Within r²SCAN+rVV10, GdYI6 (space group R3) is found to have an energy of formation of -1.61 eV/atom.